First-principles data

Crystal & Symmetry & System & Functional & Remark & Result \\
\hline
CCaN$_{2}$ & No. 166 & - & r2SCAN+rVV10 & - & total magnetic moment per atom 0.00 μB per atom \\
beta-Mn-type Al$_{2}$CMo$_{3}$(211) slab & - & - & r2SCAN & - & surface energy σ 2.29 J m⁻² \\
CoMnRu$_{14}$ & No. 123 & - & r2SCAN & - & enthalpy of formation 0.14 eV/atom \\
CdO$_{2}$Sr & No. 123 & - & r2SCAN & - & E$_{b}$ (hydrogenic donor) 1.2 meV; effective donor Bohr radius a$_{D}$ 125.7 angstrom; effective static dielectric constant seen by a point charge 47.9 \\
GaSe$_{3}$Y(010) slab & No. 36 & - & band alignment in G0W0 (on r2SCAN's bands) & - & IP (G0W0) 7.34 eV; depth of the G0W0 conduction band minimum below the vacuum level at the most stable surface 4.73 eV \\
cubic SrSnO3 & Pm-3m & (211) surface & r2SCAN+rVV10 & - & surface energy σ 1.68 J m⁻² \\
Ba3Cr2S6 & R-3c & - & r2SCAN & - & enthalpy of formation -1.80 eV/atom \\
O$_{4}$PbZr & No. 30 & - & r2SCAN & - & bulk modulus K 134 GPa \\
inverse perovskite AlCSc$_{3}$(210) slab & - & - & r2SCAN+rVV10 & - & surface energy σ 2.18 J m⁻² \\
Al$_{2}$NTa$_{3}$(211) slab & No. 213 & - & r2SCAN & - & surface energy σ 2.43 J m⁻² \\
Ba$_{3}$P$_{4}$Zn$_{2}$ & No. 12 & - & HSE06 & - & theoretical lowest direct bandgap 0.35 eV; bandgap calculated with spin–orbit coupling (SOC) 0.23 eV; density 4.75 g/cc; energy relative to the most stable decomposition products 5 meV atom⁻¹ \\
Cu$_{3}$Sb$_{4}$Sm$_{3}$ & No. 220 & interstitial copper ($\mathrm{Cu_{i}}$) & a hydrogen-like model (on r2SCAN's band mass) & a hydrogen-like estimate; 4f levels left out & donor ionization energy ΔE$_{D}$ from the conduction band edge 0.00 eV; distance of the deepest charge transition level from the closer band edge 0.00 eV \\
AlRh$_{5}$Ti$_{2}$(041) slab & No. 55 & - & r2SCAN & - & surface energy σ 2.36 J m⁻² \\
CuNa$_{4}$O$_{6}$Te & No. 15 & - & r2SCAN & - & density 4.45 g/cc; energy relative to the most stable decomposition products -19 meV atom⁻¹; cohesive energy per atom 3.86 eV/atom \\
As$_{8}$In$_{7}$S$_{32}$V & No. 82 & - & r2SCAN+rVV10 & - & atomic volume 25.1 A^3/atom \\
AlGeO$_{3}$ & No. 162 & compare: mixture & LDA against the same mixture relaxed again & - & LDA decomposition energy (compound minus competing-phase mixture) 26 meV atom⁻¹ \\